At the RPBE level, InGaNAs in No. 160 (remark: doubtful) shows a density of states within about 0.4 eV of the Fermi level of 0.084 states/eV per atom. At the PBE+D3(BJ) level, Cl substituting for Se (site 2 of 4) in W3MoSe8 in Pmm2 (1 in 16) (remark: doubtful: the cell's symmetry or starting geometry may have kept it from a lower structure) shows a net spin moment of the cell of 0.208 μB and a largest spin moment on one atom of 0.038 μB. At the PET-OMat-S (machine-learned potential) level, Pt10TlInAsP in No. 25 shows a volume of 16.7 Å³/atom. According to DFT-PBE, LaSn2Pb in No. 123 has a shear modulus (Hill average) of 24.17 GPa, a Young's modulus (Hill average) of 62.80 GPa, a highest zone-centre vibration of the computed cell of 129.5 cm⁻¹, an energy of mixing from LaPb3 and LaSn3 in the Pm-3m structure of 7.203 meV/atom, a Poisson's ratio (Hill average) of 0.299 and a longitudinal speed of sound in a polycrystal of 3.173 km/s. At the DFT-PBEsol level, the (010) facet of Hf3TiO8 in No. 71 (film 10.1 angstroms in thickness) shows an ionization energy of 7.25 eV. At the vdW-DF-C09 level, the (11-20) facet of SnGeSeTe in No. 160 (film 6.4 angstroms in thickness) shows an ionization energy of 4.81 eV. At the DFT-PBE level, CoPtSi2 in No. 4 shows a density of states within about 0.2 eV of the Fermi level of 0.404 states/eV per atom. At the r2SCAN+D3(BJ) level, a sheet of Bi2Sb4Se6Te3 in No. 12 (1-layer-thick film) shows an electron affinity of 4.62 eV.